Calculated properties

the Boltzmann equation for a metal (r2SCAN, scaled by Ziman's formula, with PBEsol's spin-orbit correction) predicts that cubic Pt-Al compound Pt2Al (Fm-3m) (spin-orbit: if heavy) has a phonon-limited resistivity at 77 K from the Ziman formula (r2SCAN, including any spin-orbit correction) of 0.64 uOhm cm.
r²SCAN gives orthorhombic Sr-Au-In compound SrAuIn4 (Cmcm) a crystal density of 8.03 g/cm3, an E_hull (compound itself excluded from the hull) of 12 meV atom⁻¹, a cohesive energy per atom of 2.94 eV/atom and a density of states at the Fermi level of 0.27 per eV per atom.
r2SCAN+rVV10 predicts that rhombohedral platinum telluride (PtTe6) (R-3) has a ΔEf of -0.12 eV/atom.
r²SCAN predicts that Zn4Sn2SeS3Cl8 (P2/c) has a V/N of 26.3 A^3/atom.
Boltzmann transport with scattering in proportion to the density of states (r2SCAN's bands fitted to HSE06's, with spin-orbit coupling) predicts that tetragonal AgCuHgSnTe4 (I-4) has an undoped Seebeck coefficient at 300 K (scattering rate proportional to the DOS) of -168 μV K⁻¹, a S (n-type, 10²⁰ cm⁻³, 300 K, τ ∝ 1/DOS) of -15 μV K⁻¹ and a Seebeck coefficient at 300 K and a hole concentration of 10²⁰ cm⁻³ (scattering rate proportional to the DOS) of 47 μV K⁻¹.
GGA-PBEsol gives a (10-13)-oriented hexagonal Y-Mg-Al compound YMgAl surface (P63/mmc) a surface energy σ of 1.15 J/m2.
r²SCAN predicts that half-Heusler YNiBi (F-43m) (temperature: 300) has a lattice contribution to the thermal conductivity at 300 K, maximized over direction (Boltzmann equation, r2SCAN functional) of 7.40 W/(m·K), a κL (avg., isotopically pure, 300 K, r2SCAN-BTE) of 7.46 W/(m·K), a four-phonon scattering fraction for heat-carrying modes at 300 K from the Boltzmann transport equation with r2SCAN of 5.7 %, a phonon MFP at 50% of cumulative κL at 300 K from the Boltzmann transport equation with r2SCAN of 33.1 nm, a r2SCAN-BTE κl ∥ a at 300 K of 7.40 W/(m·K) and a phonon thermal conductivity along b at 300 K from r²SCAN Boltzmann transport calculations of 7.40 W/(m·K).
r2SCAN+rVV10 predicts that rhombohedral Li13Mg3Pd5Ge5Te3 (R3m) has a magnetization M of 0.00 μB per atom.
r²SCAN predicts that TiMo4N3 (Cmcm) has a ΔEf of -0.71 eV/atom.
r²SCAN predicts that orthorhombic lithium lanthanum oxide (LiLa2O3) (Immm) has a V/N of 14.4 A^3/atom.
r2SCAN-L gives cubic magnesium molybdenum oxide (MgMoO4) (I4132) (element: O) a volume dependence of the average ¹⁷O NMR shielding of -0.50 ppm per % and a largest ¹⁷O shielding span Ω of 432 ppm.
r2SCANh predicts that orthorhombic barium indium oxide (BaIn2O4) (Pna21) has a high-frequency dielectric constant of 3.54, a frequency of the lowest Γ-point optical mode of 43 cm⁻¹ and a highest phonon frequency at Γ with the non-analytical term correction of 666 cm⁻¹.
r²SCAN gives tetragonal hafnium nitride (Hf4N5) (I4/m) a crystal density of 11.53 g/cm3, an E_hull (compound itself excluded from the hull) of 32 meV atom⁻¹, a cohesive energy per atom of 7.34 eV/atom and a density of states at the Fermi level of 0.16 per eV per atom.
r²SCAN predicts that tetragonal palladium hydride (PdH4) (I4/mmm) has a ΔEf of 0.43 eV/atom.
r²SCAN gives cubic Gd-Mn-Cu compound GdMnCu4 (F-43m) a V/N of 15.0 A^3/atom.
r2SCAN+U with the gap of HSE06, with independent particles predicts that orthorhombic Cu2ZnTi2Ta2O12 (Pnn2) has an extinction coefficient k of the film at 193 nm of 1.15 and an optical constant n of the film at a wavelength of 193 nm of 2.25.